Simulation summary

We ran r2SCAN on the Cs<sub>Rb</sub> defect in RbBS<sub>3</sub> in P2<sub>1</sub>/c (1 in every 8 substituted) (remark: doubtful: the cell isn't fully relaxed) and found that its substitution energy E<sub>sub</sub> is -0.1 eV. We ran PBEsol on the Ru<sub>In</sub> defect in InTe in Fm-3m (1 in every 16 substituted) and found that its substitution energy E<sub>sub</sub> is 0.7 eV. We ran PBEsol on the Cu<sub>Ir</sub> defect (site 3 of 3) in Ca<sub>2</sub>Ir<sub>4</sub>NiP<sub>3</sub> in P-4m2 (1 in every 12 substituted) (remark: doubtful: it relaxed to a cell whose proportions differ from the given one's by over 8%) and found that its substitution energy E<sub>sub</sub> is 0.3 eV. When the Cd<sub>Mg</sub> defect (next to 3 Ag, 4 Au, 6 Mg and 1 Rh) in Mg<sub>4</sub>RhAu<sub>2</sub>Ag in R-3m (1 in every 16 substituted) is calculated with PBEsol, the substitution energy E<sub>sub</sub> is 0.6 eV. We ran HSE06+D3(BJ) on the Sb<sub>S</sub> defect (site 4 of 4) in V<sub>2</sub>TaMoS<sub>8</sub> in P-6m2 (1 in every 24 substituted) (remark: doubtful) and found that its substitution energy E<sub>sub</sub> is 2.5 eV. When the I<sub>Se</sub> defect (3-fold site) in a sheet of Bi<sub>2</sub>Sb<sub>2</sub>Se<sub>3</sub>Te<sub>3</sub> (1 in every 6 substituted) is calculated with PBEsol, the substitution energy E<sub>sub</sub> is 0.0 eV. We ran PET-OMAD-S (machine-learned potential) on Pb substituting for Ag (site 1 of 2) in Ag3PSe4 in I-42m (1 in 12) and found that its substitution energy E<sub>sub</sub> is -0.1 eV. When the Ge<sub>Si</sub> defect in Sc<sub>6</sub>PdSi<sub>2</sub> in P31m (1 in every 6 substituted) is calculated with PBEsol (remark: doubtful: the cells may differ in a second way, such as a distortion that only some of them made, so their differences needn't come from the stated change), the substitution energy E<sub>sub</sub> is -0.3 eV. We ran PBEsol on the Sn<sub>In</sub> defect (site 5 of 5) in In<sub>5</sub>AlAs<sub>6</sub> in Pm (1 in every 10 substituted) (remark: doubtful) and found that its substitution energy E<sub>sub</sub> is 0.7 eV. When the Pb<sub>Ta</sub> defect in Ba<sub>2</sub>LaTaO<sub>6</sub> in R-3 (1 in every 4 substituted) is calculated with r²SCAN+rVV10 (remark: doubtful: it includes the strain energy of another functional's geometry), the substitution energy E<sub>sub</sub> is 9.7 eV. When the Rh<sub>Nb</sub> defect in anti-NiAs-type NbN (1 in every 18 substituted) is calculated with GAM (remark: doubtful: it includes the strain energy of another functional's geometry), the substitution energy E<sub>sub</sub> is 3.1 eV. When F substituting for O (next to 2 Ir and 1 Ru) in RuIrO4 in Cmmm (1 in 16) is calculated with HSE06, the substitution energy E<sub>sub</sub> is -0.4 eV.